Calculated properties

Within r2SCAN, EuCuGa2 [Cmcm] is found to have a maximum ρλ over the transport axes of 21.3 ×10⁻¹⁶ Ω m². Within GW (G₀W₀@r2SCAN), Sc2(SeO3)3 [P63/m] is found to have a computed minimum direct band gap of 7.17 eV, a Z_VBM of 0.78, a QP weight at the CBM of 0.79, a computed energy gap including spin-orbit interaction of 7.06 eV and a computed direct band gap with SOC of 7.16 eV.